DFT results

With r2SCAN+rVV10+SOC, we obtain for Zr6V5BiC2 (zirconium vanadium bismuth carbide) (space group R3m, #160) (middle pair) (remark: doubtful: it includes the strain energy of another functional's geometry) an interaction energy of the pair (negative for attraction) of 0.114 eV.
Calculations on Sr5LuO12 (space group Cm) (close pair) with GGA-PBEsol (remark: doubtful) yield an interaction energy of the pair (negative for attraction) of -0.529 eV.
With optB86b-vdW, we obtain for Pd4Ba2SbS7 (space group P1, #1) (middle pair) (remark: doubtful: it includes the strain energy of another functional's geometry) an interaction energy of the pair (negative for attraction) of -0.726 eV.
Calculations on As14In2Te19 (space group P1, #1) (middle pair) with rVV10 yield an interaction energy of the pair (negative for attraction) of -0.073 eV.